Calculated properties

compound & case & method & remark & result \\
\hline
gaseous PtOCl & name: chlorooxoplatinum & binary-encounter-Bethe (BEB) theory on Hartree-Fock orbitals with an ωB97M-V threshold & not checked against measurements; its ionization threshold is unsure; Hartree-Fock's electronic state differs from DFT's, so it's rougher; a ground state's spin is unsure; spin-contaminated & electron-impact ionisation rate coefficient for Maxwellian electrons at kT = 2 eV 1.3e-16 m³/s; electron-impact ionisation rate coefficient for Maxwellian electrons at kT = 3 eV 1.3e-15 m³/s; electron-impact ionisation rate coefficient for Maxwellian electrons at kT = 5 eV 9.8e-15 m³/s \\
gaseous TeMe & name: methyltellurium & binary-encounter-Bethe (BEB) theory on G0W0 levels//ωB97X-D3(BJ) & not checked against measurements & electron-impact ionisation rate coefficient for Maxwellian electrons at kT = 2 eV 8.4e-16 m³/s; electron-impact ionisation rate coefficient for Maxwellian electrons at kT = 3 eV 4.7e-15 m³/s; electron-impact ionisation rate coefficient for Maxwellian electrons at kT = 5 eV 2.2e-14 m³/s; electron-impact ionisation rate coefficient for Maxwellian electrons at kT = 10 eV 8.7e-14 m³/s \\
gaseous Ta(O)H & name: hydridooxotantalum & binary-encounter-Bethe (BEB) theory on G0W0 levels//ωB97X-D3(BJ) & not checked against measurements; a ground state's spin is unsure & electron-impact ionisation rate coefficient for Maxwellian electrons at kT = 2 eV 5.9e-16 m³/s; electron-impact ionisation rate coefficient for Maxwellian electrons at kT = 3 eV 3.5e-15 m³/s; electron-impact ionisation rate coefficient for Maxwellian electrons at kT = 5 eV 1.7e-14 m³/s; electron-impact ionisation rate coefficient for Maxwellian electrons at kT = 10 eV 7e-14 m³/s \\
gaseous Ni(Me-amd)2 & name: bis(N,N'-dimethylacetamidinato)nickel & binary-encounter-Bethe (BEB) theory on G0W0 levels//ωB97X-D3(BJ) & not checked against measurements & electron-impact ionisation rate coefficient for Maxwellian electrons at kT = 2 eV 1.7e-15 m³/s; electron-impact ionisation rate coefficient for Maxwellian electrons at kT = 3 eV 1e-14 m³/s; electron-impact ionisation rate coefficient for Maxwellian electrons at kT = 5 eV 5.5e-14 m³/s; electron-impact ionisation rate coefficient for Maxwellian electrons at kT = 10 eV 2.6e-13 m³/s \\
gaseous Cu(acac)(thf) & name: (acetylacetonato)(tetrahydrofuran)copper & binary-encounter-Bethe (BEB) theory on G0W0 levels//ωB97X-D3(BJ) & not checked against measurements & electron-impact ionisation rate coefficient for Maxwellian electrons at kT = 2 eV 1.2e-15 m³/s; electron-impact ionisation rate coefficient for Maxwellian electrons at kT = 3 eV 7.7e-15 m³/s; electron-impact ionisation rate coefficient for Maxwellian electrons at kT = 5 eV 4.4e-14 m³/s; electron-impact ionisation rate coefficient for Maxwellian electrons at kT = 10 eV 2.2e-13 m³/s \\
gaseous ZrCl3(acac) & name: (acetylacetonato)trichlorozirconium & binary-encounter-Bethe (BEB) theory on G0W0 levels//ωB97X-D3(BJ) & not checked against measurements & electron-impact ionisation rate coefficient for Maxwellian electrons at kT = 2 eV 6e-16 m³/s; electron-impact ionisation rate coefficient for Maxwellian electrons at kT = 3 eV 5.4e-15 m³/s; electron-impact ionisation rate coefficient for Maxwellian electrons at kT = 5 eV 3.8e-14 m³/s; electron-impact ionisation rate coefficient for Maxwellian electrons at kT = 10 eV 2e-13 m³/s \\
gaseous Ge(OMe) & name: methoxogermanium & binary-encounter-Bethe (BEB) theory on G0W0 levels//ωB97X-D3(BJ) & not checked against measurements & electron-impact ionisation rate coefficient for Maxwellian electrons at kT = 2 eV 8.3e-16 m³/s; electron-impact ionisation rate coefficient for Maxwellian electrons at kT = 3 eV 4.1e-15 m³/s; electron-impact ionisation rate coefficient for Maxwellian electrons at kT = 5 eV 1.8e-14 m³/s; electron-impact ionisation rate coefficient for Maxwellian electrons at kT = 10 eV 7.4e-14 m³/s \\
gaseous Ti(OMe)4(OMe2) & name: (dimethyl ether)tetramethoxotitanium & binary-encounter-Bethe (BEB) theory on G0W0 levels//ωB97X-D3(BJ) & not checked against measurements & electron-impact ionisation rate coefficient for Maxwellian electrons at kT = 2 eV 7e-16 m³/s; electron-impact ionisation rate coefficient for Maxwellian electrons at kT = 3 eV 5.8e-15 m³/s; electron-impact ionisation rate coefficient for Maxwellian electrons at kT = 5 eV 3.9e-14 m³/s; electron-impact ionisation rate coefficient for Maxwellian electrons at kT = 10 eV 2.1e-13 m³/s \\
gaseous PbH & name: lead monohydride & binary-encounter-Bethe (BEB) theory on G0W0 levels//ωB97X-D3(BJ) & not checked against measurements; too low, as an outer core shell is left out & electron-impact ionisation rate coefficient for Maxwellian electrons at kT = 2 eV 1.2e-15 m³/s; electron-impact ionisation rate coefficient for Maxwellian electrons at kT = 3 eV 5.6e-15 m³/s; electron-impact ionisation rate coefficient for Maxwellian electrons at kT = 5 eV 2.2e-14 m³/s; electron-impact ionisation rate coefficient for Maxwellian electrons at kT = 10 eV 7e-14 m³/s \\
gaseous HfCp(OMe)2 & name: (cyclopentadienyl)dimethoxohafnium & binary-encounter-Bethe (BEB) theory on G0W0 levels//ωB97X-D3(BJ) & not checked against measurements & electron-impact ionisation rate coefficient for Maxwellian electrons at kT = 2 eV 2.2e-15 m³/s; electron-impact ionisation rate coefficient for Maxwellian electrons at kT = 3 eV 1e-14 m³/s; electron-impact ionisation rate coefficient for Maxwellian electrons at kT = 5 eV 4.9e-14 m³/s; electron-impact ionisation rate coefficient for Maxwellian electrons at kT = 10 eV 2.1e-13 m³/s \\
gaseous AlCl3(OH2) & name: aquatrichloroaluminium & binary-encounter-Bethe (BEB) theory on G0W0 levels//ωB97X-D3(BJ) & not checked against measurements & electron-impact ionisation rate coefficient for Maxwellian electrons at kT = 2 eV 2.7e-16 m³/s; electron-impact ionisation rate coefficient for Maxwellian electrons at kT = 3 eV 2.7e-15 m³/s; electron-impact ionisation rate coefficient for Maxwellian electrons at kT = 5 eV 2e-14 m³/s; electron-impact ionisation rate coefficient for Maxwellian electrons at kT = 10 eV 1.1e-13 m³/s \\
gaseous SiCl2(NCO) & name: dichloro(isocyanato)silicon & binary-encounter-Bethe (BEB) theory on G0W0 levels//ωB97X-D3(BJ) & not checked against measurements & electron-impact ionisation rate coefficient for Maxwellian electrons at kT = 2 eV 2.5e-16 m³/s; electron-impact ionisation rate coefficient for Maxwellian electrons at kT = 3 eV 2.3e-15 m³/s; electron-impact ionisation rate coefficient for Maxwellian electrons at kT = 5 eV 1.6e-14 m³/s; electron-impact ionisation rate coefficient for Maxwellian electrons at kT = 10 eV 9e-14 m³/s \\
gaseous CoCp(py) & name: (cyclopentadienyl)(pyridine)cobalt & binary-encounter-Bethe (BEB) theory on G0W0 levels//ωB97X-D3(BJ) & not checked against measurements & electron-impact ionisation rate coefficient for Maxwellian electrons at kT = 2 eV 2.7e-15 m³/s; electron-impact ionisation rate coefficient for Maxwellian electrons at kT = 3 eV 1.3e-14 m³/s; electron-impact ionisation rate coefficient for Maxwellian electrons at kT = 5 eV 5.7e-14 m³/s; electron-impact ionisation rate coefficient for Maxwellian electrons at kT = 10 eV 2.4e-13 m³/s \\
gaseous CoH2Cl & name: chlorodihydridocobalt & binary-encounter-Bethe (BEB) theory on G0W0 levels//ωB97X-D3(BJ) & not checked against measurements; a ground state's spin is unsure; a species has a lower, rearranged form & electron-impact ionisation rate coefficient for Maxwellian electrons at kT = 2 eV 1.8e-16 m³/s; electron-impact ionisation rate coefficient for Maxwellian electrons at kT = 3 eV 1.5e-15 m³/s; electron-impact ionisation rate coefficient for Maxwellian electrons at kT = 5 eV 1e-14 m³/s; electron-impact ionisation rate coefficient for Maxwellian electrons at kT = 10 eV 5.1e-14 m³/s \\
gaseous TiF2(OH)2 & name: difluorodihydroxotitanium & binary-encounter-Bethe (BEB) theory on G0W0 levels//ωB97X-D3(BJ) & not checked against measurements & electron-impact ionisation rate coefficient for Maxwellian electrons at kT = 2 eV 5.9e-17 m³/s; electron-impact ionisation rate coefficient for Maxwellian electrons at kT = 3 eV 7.8e-16 m³/s; electron-impact ionisation rate coefficient for Maxwellian electrons at kT = 5 eV 7.2e-15 m³/s; electron-impact ionisation rate coefficient for Maxwellian electrons at kT = 10 eV 4.8e-14 m³/s \\
gaseous InH2(OH) & name: dihydrido(hydroxo)indium & binary-encounter-Bethe (BEB) theory on G0W0 levels//ωB97X-D3(BJ) & not checked against measurements & electron-impact ionisation rate coefficient for Maxwellian electrons at kT = 2 eV 1.5e-16 m³/s; electron-impact ionisation rate coefficient for Maxwellian electrons at kT = 3 eV 1.3e-15 m³/s; electron-impact ionisation rate coefficient for Maxwellian electrons at kT = 5 eV 9e-15 m³/s; electron-impact ionisation rate coefficient for Maxwellian electrons at kT = 10 eV 4.7e-14 m³/s \\
gaseous VO(OMe) & name: methoxooxovanadium & binary-encounter-Bethe (BEB) theory on G0W0 levels//ωB97X-D3(BJ) & not checked against measurements & electron-impact ionisation rate coefficient for Maxwellian electrons at kT = 2 eV 3.3e-16 m³/s; electron-impact ionisation rate coefficient for Maxwellian electrons at kT = 3 eV 2.5e-15 m³/s; electron-impact ionisation rate coefficient for Maxwellian electrons at kT = 5 eV 1.5e-14 m³/s; electron-impact ionisation rate coefficient for Maxwellian electrons at kT = 10 eV 7.4e-14 m³/s \\
gaseous GaCl2(NH2) & name: amidodichlorogallium & binary-encounter-Bethe (BEB) theory on G0W0 levels//ωB97X-D3(BJ) & not checked against measurements & electron-impact ionisation rate coefficient for Maxwellian electrons at kT = 2 eV 2.2e-16 m³/s; electron-impact ionisation rate coefficient for Maxwellian electrons at kT = 3 eV 2.1e-15 m³/s; electron-impact ionisation rate coefficient for Maxwellian electrons at kT = 5 eV 1.5e-14 m³/s; electron-impact ionisation rate coefficient for Maxwellian electrons at kT = 10 eV 8.2e-14 m³/s \\
gaseous WH3 & name: tungsten trihydride & binary-encounter-Bethe (BEB) theory on G0W0 levels//ωB97X-D3(BJ) & not checked against measurements & electron-impact ionisation rate coefficient for Maxwellian electrons at kT = 2 eV 4.9e-16 m³/s; electron-impact ionisation rate coefficient for Maxwellian electrons at kT = 3 eV 3.3e-15 m³/s; electron-impact ionisation rate coefficient for Maxwellian electrons at kT = 5 eV 1.7e-14 m³/s; electron-impact ionisation rate coefficient for Maxwellian electrons at kT = 10 eV 7.3e-14 m³/s \\
gaseous Ni(allyl)(hfac) & name: (allyl)(hexafluoroacetylacetonato)nickel & binary-encounter-Bethe (BEB) theory on G0W0 levels//ωB97X-D3(BJ) & not checked against measurements & electron-impact ionisation rate coefficient for Maxwellian electrons at kT = 2 eV 4.9e-16 m³/s; electron-impact ionisation rate coefficient for Maxwellian electrons at kT = 3 eV 3.9e-15 m³/s; electron-impact ionisation rate coefficient for Maxwellian electrons at kT = 5 eV 2.7e-14 m³/s; electron-impact ionisation rate coefficient for Maxwellian electrons at kT = 10 eV 1.6e-13 m³/s \\
gaseous MePO3H2 & name: methylphosphonic acid & binary-encounter-Bethe (BEB) theory on G0W0 levels//ωB97X-D3(BJ) & not checked against measurements & electron-impact ionisation rate coefficient for Maxwellian electrons at kT = 2 eV 1.1e-16 m³/s; electron-impact ionisation rate coefficient for Maxwellian electrons at kT = 3 eV 1.2e-15 m³/s; electron-impact ionisation rate coefficient for Maxwellian electrons at kT = 5 eV 1e-14 m³/s; electron-impact ionisation rate coefficient for Maxwellian electrons at kT = 10 eV 6.3e-14 m³/s \\
gaseous PO(OH)2 & name: dihydroxooxophosphorus & binary-encounter-Bethe (BEB) theory on G0W0 levels//ωB97X-D3(BJ) & not checked against measurements & electron-impact ionisation rate coefficient for Maxwellian electrons at kT = 2 eV 1.1e-16 m³/s; electron-impact ionisation rate coefficient for Maxwellian electrons at kT = 3 eV 1e-15 m³/s; electron-impact ionisation rate coefficient for Maxwellian electrons at kT = 5 eV 7.9e-15 m³/s; electron-impact ionisation rate coefficient for Maxwellian electrons at kT = 10 eV 4.7e-14 m³/s \\
gaseous ZnHCl & name: chlorohydridozinc & binary-encounter-Bethe (BEB) theory on G0W0 levels//ωB97X-D3(BJ) & not checked against measurements & electron-impact ionisation rate coefficient for Maxwellian electrons at kT = 2 eV 1.3e-16 m³/s; electron-impact ionisation rate coefficient for Maxwellian electrons at kT = 3 eV 1.3e-15 m³/s; electron-impact ionisation rate coefficient for Maxwellian electrons at kT = 5 eV 8.9e-15 m³/s; electron-impact ionisation rate coefficient for Maxwellian electrons at kT = 10 eV 4.8e-14 m³/s \\
gaseous BH3(PH3) & name: trihydrido(phosphine)boron & binary-encounter-Bethe (BEB) theory on G0W0 levels//ωB97X-D3(BJ) & not checked against measurements & electron-impact ionisation rate coefficient for Maxwellian electrons at kT = 2 eV 1.8e-16 m³/s; electron-impact ionisation rate coefficient for Maxwellian electrons at kT = 3 eV 1.7e-15 m³/s; electron-impact ionisation rate coefficient for Maxwellian electrons at kT = 5 eV 1.2e-14 m³/s; electron-impact ionisation rate coefficient for Maxwellian electrons at kT = 10 eV 6.2e-14 m³/s \\